DFT results

At the GLLB-SC level, anticotunnite lithia (-1.5% equibiaxial strain in (100)) (remark: doubtful) shows a hole eff. mass (directional harmonic avg.) of 1.715 m_0.
According to r²SCAN+D3(BJ), monoclinic C₄H₆O₂ (space group P2₁/c) (pressurized to 6 GPa) has a hole eff. mass (directional harmonic avg.) of 2.896 m_0.
At the HISS level, triclinic PPbF₇ (space group P-1) (remark: doubtful) shows a hole eff. mass (directional harmonic avg.) of 3.847 m_0.
According to LAK, tetragonal Ga₅Al₂Sb₇ (space group I-4m2) (uniaxial strain ε = +2.4% along [001]) has a hole eff. mass (directional harmonic avg.) of 0.113 m_0.
According to WC, cubic CaSiO3 perovskite (space group Pm-3m) (-4.5% uniaxial strain along [001]) has a hole eff. mass (directional harmonic avg.) of 0.871 m_0, a strain energy per atom of 18.98 meV/atom and an axial stress under uniaxial loading (tensile positive) of -15.60 GPa.
At the r²SCAN+D3(BJ) level, rhombohedral ordered In₀.₂₅Ga₀.₇₅S (space group R3m) shows a hole eff. mass (directional harmonic avg.) of 0.449 m_0.
According to OFR2, Sn2BiScSe2S3 (space group Cm) (+1.2% biaxial strain in the (001) plane) has a hole eff. mass (directional harmonic avg.) of 0.387 m_0.
According to r²SCAN+rVV10, SrMgSCl2 (space group P2/m) (remark: doubtful) has a hole eff. mass (directional harmonic avg.) of 1.042 m_0.
According to PBEsol+D3(BJ), GaAlSe2 (space group P-6m2) (-3% biaxial strain in the (0001) plane) has a hole eff. mass (directional harmonic avg.) of 0.326 m_0, a strain energy per atom of 17.28 meV/atom and a mean in-plane normal stress in the tension-positive convention of -4.047 GPa.
According to TASK, RbNa2Li3P2 (space group R-3m) has a hole eff. mass (directional harmonic avg.) of 0.921 m_0.
At the PBEsol level, rhombohedral SrGeF (space group R-3m) (under +4.5% shear between [1-100] and [11-20]) shows a hole eff. mass (directional harmonic avg.) of 0.860 m_0, a strain energy per atom of 4.445 meV/atom and a τ of 1.595 GPa.
According to TM, tetragonal RbMgNaTe₂ (space group I-4m2) has a hole eff. mass (directional harmonic avg.) of 0.807 m_0.
At the PBEsol level, monoclinic ScAg₂BiS₄ (space group P2/m) shows a hole eff. mass (directional harmonic avg.) of 0.198 m_0, a Voigt–Reuss–Hill shear modulus of 18.95 GPa, a Young's modulus E in the Hill approximation of 52.61 GPa, a median energy of optical excitations of 3.046 eV and a Hill-averaged Poisson ratio of 0.388.
According to r²SCAN, RbKSrCr2O8 (space group R3m) (+4.5% biaxial strain in the (0001) plane, other dimensions held) (remark: doubtful) has a hole eff. mass (directional harmonic avg.) of 3.568 m_0.
At the r²SCAN level, monoclinic Ga₈AsP₃Sb₄ (space group C2) (in the Al₈AsP₃Sb₄ lattice) shows a hole eff. mass (directional harmonic avg.) of 0.131 m_0.
According to PBEsol, PbTi4O9 (space group C2) has a hole eff. mass (directional harmonic avg.) of 3.045 m_0, a Voigt–Reuss–Hill shear modulus of 18.31 GPa, a Young's modulus E in the Hill approximation of 50.93 GPa, a Hill-averaged Poisson ratio of 0.391 and a polycrystalline longitudinal elastic wave velocity vl of 4.618 km s⁻¹.
At the BEEF-vdW level, trigonal Mg₂In₂Se₃Te₂ (space group P-3m1) shows a hole eff. mass (directional harmonic avg.) of 0.401 m_0.
At the r²SCAN+rVV10 level, hexagonal PbSnSeTe (space group P6₃mc) shows a hole eff. mass (directional harmonic avg.) of 0.382 m_0.
At the rSCAN level, rhombohedral YBO₃ (yttrium borate) (space group R-3c) shows a hole eff. mass (directional harmonic avg.) of 1.702 m_0 and a median energy of optical excitations of 11.11 eV.
At the LDA level, paraelectric thiourea (CH₄N₂S) shows a hole eff. mass (directional harmonic avg.) of 1.315 m_0.
According to r²SCAN, monoclinic SrRuO₃ (SRO) (space group P2₁/m) (remark: doubtful) has a hole eff. mass (directional harmonic avg.) of 0.975 m_0.
According to r²SCAN+rVV10, monoclinic CdSn₂O₂Cl₂ (space group C2/m) has a hole eff. mass (directional harmonic avg.) of 1.178 m_0.
According to r²SCAN, monoclinic K₄NiPdSe₄ (space group C2/m) (remark: doubtful) has a hole eff. mass (directional harmonic avg.) of 2.697 m_0.
According to PBEsol, Ag3NbSe3Te (space group R3m) has a hole eff. mass (directional harmonic avg.) of 0.531 m_0, a Voigt–Reuss–Hill shear modulus of 12.47 GPa, a Young's modulus E in the Hill approximation of 32.17 GPa, a C11 of 44.10 GPa and a C12 of 17.02 GPa.